Computed values

Task: estimate the PBEsol+DMFT result for tetragonal ZrNi2Al5 in I4/mmm.
Answer: largest screened d-shell local moment in the paramagnetic phase 0.041 μB, maximum short-time (τ = 0) d-shell moment 0.923 μB and quasiparticle mass renormalisation 1.075

Task: estimate the PBEsol+DMFT result for cubic TaRhCoCu in F-43m.
Answer: largest screened d-shell local moment in the paramagnetic phase 0.097 μB, maximum short-time (τ = 0) d-shell moment 1.444 μB and quasiparticle mass renormalisation 1.217

Q: What does PBEsol+DMFT give for tetragonal TaMn2P2 in I4/mmm?
A: The largest screened d-shell local moment in the paramagnetic phase is 0.270 μB, the maximum short-time (τ = 0) d-shell moment is 1.815 μB and the quasiparticle mass renormalisation is 1.257.

Task: estimate the PBEsol+DMFT result for NbWGe in P4/nmm.
Answer: largest screened d-shell local moment in the paramagnetic phase 0.095 μB, maximum short-time (τ = 0) d-shell moment 1.734 μB and quasiparticle mass renormalisation 1.063

Q: What does PBEsol+DMFT give for triclinic C6H8Cl6Cu2N4 in P-1 (biaxially strained by -2.4% in the (001) plane, cell otherwise fixed) (remark: not the ground state)?
A: The largest screened d-shell local moment in the paramagnetic phase is 0.039 μB, the maximum short-time (τ = 0) d-shell moment is 0.255 μB and the quasiparticle mass renormalisation is 1.003.

Q: What does PBEsol+DMFT give for trigonal KCdCrBr6 in P312 (-1% biaxial strain parallel to (0001))?
A: The largest screened d-shell local moment in the paramagnetic phase is 3.158 μB and the maximum short-time (τ = 0) d-shell moment is 3.328 μB.

Task: estimate the PBEsol+DMFT result for hexagonal BaRuO3 in P63mc (-3% biaxial strain parallel to (10-10)).
Answer: largest screened d-shell local moment in the paramagnetic phase 0.857 μB, maximum short-time (τ = 0) d-shell moment 1.647 μB and quasiparticle mass renormalisation 2.188

Q: What does PBEsol+DMFT give for orthorhombic TiMnPdCd in Pmmm?
A: The largest screened d-shell local moment in the paramagnetic phase is 1.963 μB, the maximum short-time (τ = 0) d-shell moment is 2.705 μB and the quasiparticle mass renormalisation is 3.219.